Q: What does MACE-MPA-0+D3(BJ) (machine-learned potential) give for GeHfN<sub>8</sub>Si<sub>4</sub> (Pm) (remark: doubtful: the cell and its end members may not have kept one structure)?
A: The ΔH<sub>mix</sub> relative to GeSi<sub>2</sub>N<sub>4</sub> (Pm) and HfSi<sub>2</sub>N<sub>4</sub> (Pm) is 20.98 meV per atom.